compound & space group & case & lab value & functional & remark & result \\
\hline
Fe6Co & - & film with its surfaces parallel to the (11-20) planes, ~10 Å thick ({321} of the parent cubic lattice), outermost Fe replaced by Ru & - & GGA-PBEsol & - & DOS near E_F (about ±0.2 eV) 1.204 states/eV per atom; spin polarization near E_F 3.66 %; largest atomic spin magnetic moment 2.672 Bohr magnetons \\
ZrCoZnIn & F-43m & - & - & WC & - & DOS near E_F (about ±0.4 eV) 0.515 states/eV per atom \\
orthorhombic cadmium stannate & - & point defect Si_Cd, 1-in-8 replacement & - & GGA-PBEsol & - & ΔE_sub -0.31 eV \\
In4GaNAs4 & I-4 & (100) facet, film 9.1 angstroms in thickness & - & HSE03 & - & calculated minimum direct band gap 1.449 eV \\
CuTa2O6 (copper(II) tantalate) & Immm & point defect Sn_Ta, 1-in-8 replacement & - & HISS & - & calculated occupied-unoccupied gap 0.000 eV; net μ_spin per cell 3 Bohr magnetons; largest atomic spin magnetic moment 0.785 Bohr magnetons \\
BaCu4P2 & R-3m & Zn substituting for Cu (6-fold site), 1 in 16 & - & GGA-PBEsol & - & DOS near E_F (about ±0.4 eV) 0.261 states/eV per atom \\
Rh3CuAl2 & P4/mmm & neutral point defect Va_Al, 24-atom cell, chemical potentials of the pure elements & - & r2SCAN+rVV10 & - & defect formation energy 4.35 eV \\
CaNiIn2 & - & film with its surfaces parallel to the (001) planes, approx. thickness 8 Å, Cd instead of the outermost In & - & AM05 & - & vacuum work function 3.44 eV \\
Fe4RhPd4 & I4/mmm & (110) facet, film 11.2 angstroms in thickness & - & r²SCAN & - & ⟨d_NN⟩ 2.576 Å; film thickness measured between the outermost atomic centers 9.482 Å; smallest interatomic separation 2.534 Å \\
Pd3In2Sb & - & film with its surfaces parallel to the (110) planes, ~12 Å thick, indexed on the ordered crystal's axes & - & GGA-PBEsol & - & vacuum work function 4.48 eV \\
Sc3Zr5N8 & R-3m & point defect O_N (next to 3 Sc and 3 Zr), 1-in-16 replacement & - & GGA-PBEsol & - & DOS near E_F (about ±0.4 eV) 0.282 states/eV per atom \\
AlBNP & R3m & neutral point defect Va_B, 64-atom cell, chemical potentials of the pure elements & - & HSE06+D3(BJ) & doubtful: it includes the strain energy of another functional's geometry & defect formation energy 4.23 eV \\
MgScGa & Pnma & - & - & TM & - & DOS near E_F (about ±0.4 eV) 0.585 states/eV per atom \\
WMoSSe3 & Pmc21 & - & - & MACE-MPA-0+D3(BJ) (machine-learned potential) & - & wavenumber of the lowest-lying optical phonon at the Brillouin zone centre (negative if imaginary) 21.19 cm⁻¹ \\
Ta4W5 & I4/mmm & (101) surface, 6.1 Å film & - & HSE06 & - & calculated band-gap energy 0.00 eV \\
Ta2NbMo8 & C2/m & (100) facet, film 7.8 angstroms in thickness & - & HSE06 & doubtful: it includes the strain energy of another functional's geometry & surface energy γ 3.61 J/m2 \\
CsTlTeSe2 & C2/m & - & - & r2SCAN+SOC & doubtful: it includes the strain energy of another functional's geometry & formation energy -0.61 eV/atom \\
alpha-As2Te3 & C2/m & - & a = 14.4 Å (300 K, on the paper's own axes) & r2SCAN+D3(BJ) & - & lattice parameter a 14.62 Å; unit-cell parameter b 4.016 Å; c 9.997 Å \\
TiNi4Al5 & P4/mmm & (110) surface, 8.1 Å film & - & PBEsol+DMFT & - & maximum PM-phase persistent d-shell moment 0.469 Bohr magnetons; max. d-shell μ_inst 1.716 Bohr magnetons; ratio of the quasiparticle effective mass to the band mass 1.281 \\
V2Mn3Al & P4/mmm & - & - & r²SCAN & doubtful & DOS near E_F (about ±0.2 eV) 0.414 states/eV per atom; spin polarization near E_F 25.85 %; largest atomic spin magnetic moment 3.115 Bohr magnetons \\
Hf2ZrTiN2 & Amm2 & (010) facet, film 3.7 angstroms in thickness & - & r2SCAN+SOC & - & DOS near E_F (about ±0.2 eV) 0.884 states/eV per atom \\
Yb3Cu4Si4 & C2/m & point defect Al_Si (6-fold site), 1-in-12 replacement & - & N12 & - & DOS near E_F (about ±0.4 eV) 0.483 states/eV per atom \\
HfZrSn & P-62m & (10-10) surface, 13.3 Å film & - & r²SCAN & - & vacuum work function 3.86 eV \\
Mg3AuAg2 & P-3m1 & neutral point defect Va_Ag (site 1 of 3), 36 atoms/cell & - & r²SCAN & doubtful & DOS near E_F (about ±0.4 eV) 0.264 states/eV per atom \\